r2SCAN run on Ti2MoSn (P4/mmm) finished: ε_2 at 3 eV excluding the intraband (Drude) term = 20, ε_2 at 5 eV excluding the intraband (Drude) term = 10
r2SCAN run on SrPdRuO6 (P312) finished: lightness (L*) = 57, CIELAB red-green coordinate a* = 1, yellowness (b*) = 1, C* = 1
r²SCAN+rVV10 run on BaAg5S4 (P-1) finished: bulk modulus = 23.7 GPa
r2SCAN run on LaYPd4Si4 (P4/mmm) finished: shear modulus = 58.6 GPa, Young's modulus = 154 GPa, Poisson's ratio (μ) = 0.31, D_calc = 7.21 g/cm3, bulk modulus = 134 GPa, Ranganathan–Ostoja-Starzewski anisotropy index = 0.24
r2SCAN run on CaNi3Ga2 (P6/mmm) finished: spectral extent of optical hyperbolicity = 0.00 eV, average interband dielectric loss factor ε″ over the 800–2500 nm band = 41
r2SCAN run on MgCu2Al (Fm-3m) finished: reflectivity at 450 nm = 78 %, reflectivity at 550 nm = 66 %, reflectivity at 633 nm = 59 %, reflectivity at 650 nm = 56 %
r²SCAN+U run on FeGeF6 (P-1) finished: hole mass along the b-axis = 22 m0
r2SCAN run on SrPd4SnAs2 (P4/mmm) finished: V_zz(As) = 14.5 ×10²¹ V/m², η of the EFG at As = 0.00, magnitude of the As quadrupole coupling constant = 109 MHz, highest-frequency As NQR line = 54.7 MHz
r2SCAN run on Sc3Ru2Sn (P4/mmm) finished: N_3d(E_F) of Sc in states/(eV·Sc atom) = 0.27, N_4d(E_F) of Ru in states/(eV·Ru atom) = 0.30, N_5s(E_F) of Sn in states/(eV·Sn atom) = 0.020, N_5p(E_F) of Sn in states/(eV·Sn atom) = 0.21
r2SCAN run on VFeRh2 (I4/mmm) finished: real permittivity ε′ at 633 nm = -0.83, ε″(633 nm) = 40
r²SCAN shifted to the HSE06 gap run on CsHoW2O8 (P-3m1) finished: refractive index at 589 nm (E ⊥ c) = 1.72, c-axis refractive index at 589 nm = 1.76
r2SCAN run on CaAgAl4 (C2/m) finished: shortest Ag–Al bond length = 2.54 angstrom, shortest Ca–Ag bond length = 3.09 angstrom
HSE06 run on NaNi(SO4)F·2H2O (P2_1/m) finished: magnitude of the largest Ni magnetic moment within atomic spheres = 1.74 μB
r²SCAN+rVV10 run on Cr2TiTe4 (C2/m) finished: shear modulus = 36.1 GPa, Young's modulus = 89.8 GPa, Poisson's ratio (μ) = 0.24, D_calc = 6.30 g/cm3, bulk modulus = 57.9 GPa, Ranganathan–Ostoja-Starzewski anisotropy index = 0.25
r2SCAN run on Ti3MoPt (Cmcm) (remark: metallic, and in good metals electrons carry most of the heat) finished: Pugh's ratio B/G = 2.10, longitudinal acoustic velocity = 5.64 km s⁻¹, speed of sound (transverse waves) = 3.04 km s⁻¹, mean acoustic wave velocity = 3.40 km s⁻¹, Debye temperature = 405 K, minimum lattice contribution to the thermal conductivity = 1.0 W m-1 K-1
r²SCAN+rVV10 run on Sn4SeBr6 (Cm) finished: V_zz(Se) = -30.3 ×10²¹ V/m², η of the EFG at Se = 0.24